Computed values

GW (G0W0@PBE) gives bismuth oxyselenide in #139 a calculated smallest direct gap of 2.072 eV.
HSE06 hybrid DFT gives ZrSi$_3$O$_8$ in #160 (at the lattice parameters of GeSi$_3$O$_8$) a calculated smallest direct gap of 6.133 eV.